DFT results

crystal  space group  case  theory  result
N$_3$Nb$_2$Ti  P$\bar{3}$m1, No. 164  -  PET-OMat-S (machine-learned potential)  second-order elastic constant C$_{44}$ 160.8 GPa; ν (Hill average) 0.323; polycrystalline longitudinal sound velocity 7.630 km/s; polycrystalline transverse sound velocity 3.905 km/s; θ$_D$ from elastic constants 593.8 K
InGaN2  P3m1  +2% biaxial strain in the (10-10) plane, other dimensions held  GFN1-xTB (tight binding)  ΔE vs. the undeformed cell 7.333 meV atom⁻¹; mean in-plane normal stress in the tension-positive convention 3.789 GPa
tetragonal O$_3$PbTi  -  +3.6% equibiaxial strain in (100), other strain components zero  MS2  computed smallest direct gap 2.710 eV
Ag$_3$Cu$_3$Sn$_2$  Pmm2, No. 25  -0.75% biaxial strain parallel to (001)  DFT-LDA  computed energy band gap 0.0 eV